Simulation summary

Crystal, System, Functional, Remark, Quadrupole coupling C_Q of ¹⁷O [MHz]
amorphous InGaZnO4 of low density (5.53 g/cm³), "O atom (bonded to 2 In and 1 Zn; 3.05 Å from the defect) at an O vacancy holding two H (charge +2; as one H on metal and a hydroxyl; the missing O was bonded to 3 In and 1 Ga; nearest metals Ga at 1.9 Å, In at 2.3 Å, In at 2.4 Å, In at 2.6 Å and In at 3.5 Å)", LAK on r²SCAN geometries, such values missed their lab check; a learned potential made the glass; includes a lasting rearrangement of the glass, 3.43